Simulation summary

compound  symmetry  case  theory  remark  result
hydrogenated amorphous silicon carbon nitride (SiCN:H) with 39 at.% H (model composition Si36N22C28H54)  -  reaction Si-N + NH3 → Si-NH2 + H-N of one molecule with one Si-N bond, single site selected for low E_TS, d(Si–N) = 1.77 Å, attacked Si bonded to 3 N + 1 C, leaving N to 3 Si, ∠Si–N–Si = 118° and 122° from this bond  r²SCAN+rVV10  the glass is a bond-switching model; rough, as the saddle's unstable mode wasn't resolved  zero-point correction to the transition-state energy (relative to the free gas and the empty glass) 0.12 eV
4H-SiC(0001), with one H on each top Si atom  -  reaction Si-H* + SiMe3(NMe2) → Si-SiMe3* + HNMe2 (SiMe3(NMe2) = (dimethylamino)trimethylsilane), 0.98 nm² cell  ωB97M-V//r²SCAN+rVV10  not checked against measurements; on the hexagonally stacked one of this polytype's two terraces  reaction energy (from the separated reactants to the adsorbed products) 0.43 eV; reaction energy (from the separated reactants to the separated products) 0.78 eV; desorption energy of the gaseous product 0.35 eV
monoclinic ZrO2  P21/c  Si on Zr's site, charge -1, spin 1/2, about C1 symmetry, nucleus: Zr with 7 O at 2.04 to 2.28 Å, 3.46 Å from the atom with the most spin  HSE  the isotropic part lacks core polarization  axial ⁹¹Zr hyperfine coupling b (A∥ = a + 2b) -1.19 MHz
the reaction NH3* + I* → NH2* + HI* on Si-terminated ZrSi2(021) (axes c < a < b)  -  -  harmonic transition-state theory on optB88-vdW//rev-vdW-DF2  the same calculation in rev-vdW-DF2 missed its lab check on barriers  log10 of the forward rate constant in s⁻¹ (200 °C, per site at unit coverages) -0.5; log10 of the forward rate constant in s⁻¹ (300 °C, per site at unit coverages) 1.8; log10 of the forward rate constant in s⁻¹ (400 °C, per site at unit coverages) 3.4; log10 of the backward rate constant in s⁻¹ (300 °C, per site at unit coverages) 8.1
Mo  Im-3m, no. 229  N(i), lowest-energy site, N coordinated by 6 Mo, N from NH3 with H2 released  r²SCAN+rVV10 on rescaled r²SCAN geometries  the same calculation in r2SCAN missed its lab check on heats of solution  solution energy (without zero-point energy) 1.47 eV; solution energy (with zero-point energy from r2SCAN) 1.05 eV
aqueous half-reaction [CrO2F3(OH)]²⁻ + 3 H⁺ + 3 e⁻ ⇌ [CrF3(OH)2(H2O)]²⁻  -  -  LC-ωPBE-D3(BJ)/SMD//B3LYP-D4 with no outer waters  the same calculation in ωB97M-V/SMD missed its lab check; the method's mean absolute error on like measurements is 0.44 V  standard reduction potential vs SHE 1.74 V
gaseous ZrCpCl2  -  name: dichloro(cyclopentadienyl)zirconium  PBE0-D3(BJ)//ωB97X-D3(BJ)  not checked against measurements; a ground state's spin is unsure  adiabatic electron affinity 0.97 eV; anion vertical detachment energy 1.21 eV
α-quartz SiO2  -  Au(Si), charge 0, spin 1/2, about C1 symmetry, nucleus: Au with 4 O at 1.88 to 1.92 Å, part of the defect, 1.88 Å from the atom with the most spin  DD-PBE0 on HSE06 geometries  transition-metal guests' couplings missed their lab check; the orbital term is left out, and may be large  isotropic ¹⁹⁷Au hyperfine coupling a -98.6 MHz; axial ¹⁹⁷Au hyperfine coupling b (A∥ = a + 2b) -15.4 MHz
amorphous In-Ga oxide (In:Ga = 3:1)  -  In atom (with a share of the trapped electrons; neighbours O at 2.05, 2.12 and 2.13 Å; nearest metal In at 2.84 Å; 2.87 Å from the defect) at interstitial H (charge -1; as a hydroxyl; nearest metals In at 2.6 Å, In at 2.7 Å, In at 2.8 Å, In at 2.9 Å and In at 3.1 Å)  HSE06 on r²SCAN geometries  such values missed their lab check, which had only other elements; a learned potential made the glass; it may ionize in a larger cell; metals trap two of the electrons, and in HSE06 such forms are almost never as stable as charge +1; the sign means little, as η is near 1  quadrupole coupling C_Q of ¹¹⁵In 200 MHz; field-gradient asymmetry η 0.95
C2H3N3 binding to [Ga(H2O)6]³⁺ in water (giving [Ga(C2H3N3)(H2O)5]³⁺ + H2O)  -  ligand, in any protonation state: 1,2,3-triazole  r²SCAN-D4/SMD//B3LYP-D4 with no outer waters  the same calculation in ωB97M-V/SMD missed its lab check; the method's mean absolute error on like measurements is 8.8 log units  log10 of the binding constant at 25 °C 1.4
amorphous HfO2 between TiN(001) electrodes with 5.2 more O per nm²  -  O vacancy (4.2 Å into the amorphous HfO2 from the electrode's outer plane; nearest its centre are O at 0.2 Å, Hf at 1.9 Å and Hf at 2.1 Å) in a stack  PBEsol on r²SCAN geometries  atoms' shifts narrowly missed their lab check; one small model of the interface; the stack has a lower, rebuilt form; includes a wider rearrangement of the stack; atoms move off their sites; the defect has rebonded away from its first site  initial-state O 1s binding-energy shift caused by the defect (one atom 2.6 Å from the defect's centre, the lower in value of 2 sorts there) 0.09 eV; initial-state O 1s binding-energy shift caused by the defect (one atom 2.6 Å from the defect's centre, the higher in value of 2 sorts there) 0.86 eV; initial-state Hf 4f binding-energy shift caused by the defect (one atom 2.6 Å from the defect's centre) 0.44 eV; initial-state O 1s binding-energy shift caused by the defect (one atom 2.7 Å from the defect's centre) 0.29 eV; initial-state O 1s binding-energy shift caused by the defect (one atom 2.9 Å from the defect's centre, the lower in value of 2 sorts there) 0.18 eV; initial-state O 1s binding-energy shift caused by the defect (one atom 2.9 Å from the defect's centre, the higher in value of 2 sorts there) 0.26 eV
InGaZnO4  P2/m, no. 10  Zn(Ga), cation-ordered cell, M = 2 μB at charge +1, M = 1 μB at charge 0, metastable structure in charge state +1  HISS  this method missed its lab check  transition level above valence band (+1/0) 0.49 eV; transition level below conduction band (+1/0) 3.55 eV
SiH2I2* dissociation to SiH2I* and I* on C54-phase TiSi2(131) with mixed Si/Ti termination (indexed with a < b < c)  -  -  harmonic transition-state theory on RPBE//rev-vdW-DF2  an adsorbate has partly split; it probably has a faster way to split  log10 of the forward rate constant in s⁻¹ (200 °C) 11.7; log10 of the forward rate constant in s⁻¹ (300 °C) 11.9; log10 of the forward rate constant in s⁻¹ (400 °C) 12.0
gas-phase reaction SiMe2(NMe2)2 + NH3 → SiMe2(NH2)(NMe2) + HNMe2  -  -  ωB97M(2)//PBE0-D3(BJ)  not checked against measurements  reaction enthalpy at 298 K 4.1 kJ/mol
gaseous Hdmap  -  name: 1-dimethylamino-2-propanol  ωB97M-V//ωB97X-D3(BJ)  -  change in the cation's energy on relaxing from the neutral's geometry -1.19 eV
an O vacancy with added 2 H near the interface of amorphous HfO2 on amorphous In3GaZn2O8  -  0.5 Å into the amorphous In3GaZn2O8 from interface 2  HSE  one site in one model  net spin moment (charge state 0) 0.00 μB
TiO2:Al,Ta (rutile, 1 Al_Ti + 1 Ta_Ti in 8 f.u.)  -  most stable candidate in the search, +2% biaxially strained (001) layer with Cm symmetry, rutile prototype axes with b ≥ a, monodomain at 0 K with no strain relaxation  r²SCAN+rVV10 with PBEsol's Born charges and ε∞  this method missed its lab check; the cell is polar, so this may be a frozen ferroelectric's response; undoped rutile TiO2 comes out much too soft  lowest principal static permittivity 82.2; middle principal static permittivity 124; highest principal static permittivity 165
an isolated pair of neutral Ba and Tl atoms  -  lowest electronic state found, classical scattering by the repulsive part of the potential, by centre-of-mass energy  scalar-relativistic r²SCAN  not checked against measurements  momentum-transfer cross section (at 100 eV) 6.31 Å²; momentum-transfer cross section (at 300 eV) 4.05 Å²; momentum-transfer cross section (at 1000 eV) 2.36 Å²; momentum-transfer cross section (at 3000 eV) 1.32 Å²
single Au atom adsorbed on monolayer WSe2  -  -  transition-state theory on PBEsol  the same calculation in r2SCAN+rVV10 missed its lab check on barriers; the prefactor is assumed, and may be tenfold off; only a scale, as the barrier is under 3 kT  rate per path of hopping in the easiest direction (250 °C) 1.1e+12 s⁻¹; rate per path of hopping in the easiest direction (400 °C) 2.4e+12 s⁻¹
amorphous In-Ga-Zn oxide (In:Ga:Zn = 4:2:3)  -  O atom (bonded to 2 In and 2 Zn at 1.98 to 2.22 Å), defect-free, quenched sample 2  r²SCAN with semicore states  such values missed their lab check; a learned potential made the glass  quadrupole coupling C_Q of ¹⁷O 1.48 MHz
Ni + Pb system (two neutral atoms in free space)  -  state: lowest found, energy reference: free atoms  scalar-relativistic ωB97M-V  not checked against measurements  interaction energy (0.35 Å apart) 8088.9 eV; interaction energy (0.4 Å apart) 5537.5 eV; interaction energy (0.45 Å apart) 3918.8 eV; interaction energy (0.5 Å apart) 2824.7 eV; interaction energy (0.6 Å apart) 1495.7 eV; interaction energy (0.7 Å apart) 833.0 eV
amorphous Si3N4 with 4.3 NH2 and 4.3 NH per nm²  -  tris(dimethylamino)(methyl)silane adsorbed, 1.16 nm² cell, gas at 10 Pa  transition-state theory on rev-vdW-DF2//r²SCAN+rVV10  not checked against measurements; one patch of a glass that a learned potential made; the slab has a lower form  log10 of the equilibrium fractional coverage by the intact molecule, ignoring reactions (250 °C) -8.5
XeF2 on hydroxyl-covered wurtzite ZnO (10-10) with μ1-OH, bridging OH and H2O densities of 3.0, 3.0 and 3.0 nm⁻², respectively  -  coverage 0.75 × 10¹⁴ cm⁻², molecular state  r²SCAN+rVV10  at best metastable, as a reacted form is lower in r2SCAN+rVV10  net Bader charge on the adsorbate -0.02 e; vacuum level shift on adsorption 0.01 eV
amorphous Ga2O3  -  O atom (bonded to 2 Ga; to 3 Ga without the defect; 1.59 Å from the defect) at interstitial H (charge -1; as a hydroxyl; nearest metals Ga at 2.2 Å, Ga at 2.7 Å, Ga at 3.0 Å, Ga at 3.2 Å and Ga at 3.3 Å)  HSE06 on r²SCAN geometries  such values missed their lab check; a learned potential made the glass; metals trap two of the electrons, and in HSE06 such forms are almost never as stable as charge +1; includes a lasting rearrangement of the glass  quadrupole coupling C_Q of ¹⁷O 4.64 MHz
amorphous ternary oxide containing gallium and zinc in a mole ratio of 2 to 1  -  O atom (bonded to 2 Ga and 1 Zn; 3.26 Å from the defect) (the higher in coupling of 2 such) at an O vacancy (charge +2; the missing O was bonded to 3 Ga; nearest metals Ga at 2.4 Å, Ga at 2.5 Å, Ga at 2.6 Å, Ga at 2.8 Å and Zn at 3.0 Å)  LAK on r²SCAN geometries  such values missed their lab check; a learned potential made the glass; includes a lasting rearrangement of the glass  quadrupole coupling C_Q of ¹⁷O 4.04 MHz
the gas-phase ion-pair formation e⁻ + InMe2(OAc) → InMe2⁺ + OAc⁻ + e⁻  -  -  PBE0-D3(BJ)//ωB97X-D3(BJ)  not checked against measurements  thermochemical threshold energy at 0 K 7.13 eV
gas-phase dissociation RhCp(PH3)⁻ → Rh(PH3) + Cp⁻  -  -  ωB97M-V//ωB97X-D3(BJ)  not checked against measurements  dissociation energy at 0 K 1.92 eV
thermal atomic layer deposition of Ru on Ru(10-15) using CpRu(CO)2Et and O3  -  doses: 10 Pa for 2 s then 100 Pa for 10 s, with 5 s purges  a mean-field microkinetic model on RPBE//rev-vdW-DF2 (worse than guessing on published processes)  this model missed its lab check; every site acts as a step edge in the model; the precursor already loosens a ligand as it lands; the model has no sink for the precursor's carbon, so any that stays limits growth; saturation is unsure, as dense layers rebuild the surface  lowest temperature of the ALD window (scanned from 50 to 400 °C) 200 °C
erbium-doped wurtzite AlN (50% of cation sites)  -  unstressed, disorder represented by a single Al24Er24N48 quasirandom cell  GGA-PBEsol  not checked against measurements  lattice constant a 3.488 Å; lattice constant c 5.107 Å
monoclinic HfO2  P21/c  As on Hf's site, charge -1, no free-carrier scattering, 1e20 defects/cm³, averaged over directions  HSE06 (partly with r²SCAN force constants) + T-matrix and Boltzmann transport  the same calculation in r2SCAN missed its lab check on dopants that give free carriers; the defect's scattering is probably a little low; the host's anharmonic force constants fit less well than usual  lattice thermal conductivity at 200 K 18.0 W/(m K); lattice thermal conductivity at 400 K 8.79 W/(m K); lattice thermal conductivity at 600 K 6.03 W/(m K)
ordinary carbon-carbon bond near the boundary between SiO2 and the polar faces of the 4H polytype of SiC (model 4)  -  1.1 Å into the 4H-SiC from interface 1, the Si face, (0001), of 4H-SiC against SiO2, total charge +1, reaction: among the atoms of C-H-C, a step that breaks C-H and forms C-C and O-H  HISS  one path at one site in one model; the products have a lower arrangement; not checked against measurements  reaction energy (final less initial state) 0.08 eV
amorphous Ta2O5 film surface with an areal OH density of 4.7/nm²  -  reaction O-[C5H13O2Si]* + Hf(NMe2)4 → O-Hf(NMe2)3* + [C5H13O2Si]NMe2 (Hf(NMe2)4 = tetrakis(dimethylamido)hafnium) at a full inhibitor layer of trimethoxy(propyl)silane (bound by Si(nPr)(OMe)3 + H* → SiC5H13O2* + CH4O; 1.6 per nm²), less one molecule per cell,, 1.27 nm² of surface per supercell  optB88-vdW//r²SCAN+rVV10  not checked against measurements; one patch of a glass that a learned potential made; other bonds change too; the slab has a lower form  reaction energy (from the separated reactants to the adsorbed products) -0.15 eV; reaction energy (from the separated reactants to the separated products) -1.38 eV